Calculated properties

Ba₂IrPtGe (P4/nmm, no. 129), neutral V_{Pt} defect, 30-atom host supercell by rev-vdW-DF2 → density of states N(E) averaged over approximately EF ± 0.4 eV 0.455 states/eV per atom
Cs₂CdS₂ (Ibam, no. 72), Br_{S} defect, substituted fraction x = 1/12 by HSE06 → lattice parameter a 7.785 angstrom, lattice parameter b 14.00 angstrom, lattice constant c 6.689 angstrom, change in average atomic volume 2.680 %
PdCuAl₂(110) surface (Fm3̄m, no. 225), slab thickness = 6.4 Å by r2SCAN+SOC (remark: doubtful: it includes the strain energy of another functional's geometry) → surface formation energy 1.26 J m-2
Ta3Ni (Pm-3n), Co substituting for Ni, 1 in 8 by r2SCAN → lattice parameter a 5.062 angstrom, mean dopant–neighbour distance over the 12 closest atoms 2.820 angstrom, change in average atomic volume -0.121 %
CuAl6 (I4/mmm), (101) surface, 8.4 Å film by TM → density of states N(E) averaged over approximately EF ± 0.2 eV 0.403 states/eV per atom
MnWN₂ (P6₃/mmc, no. 194), Mo_{W} defect, substituted fraction x = 1/8 by AM05 → density of states N(E) averaged over approximately EF ± 0.4 eV 0.436 states/eV per atom, spin polarization around the Fermi energy -5.80 %, cell spin magnetic moment 19.51 μB, maximum spin magnetic moment on a single atom 2.321 μB
La3Ni2N3Sb2 (I4/mmm) by PET-OMat-S (machine-learned potential) → V/N 18.5 Å3/atom
Sr₄PtAg (P4/mmm, no. 123), Hg_{Ag} defect, substituted fraction x = 1/4 by PBEsol → energy of substitution -0.53 eV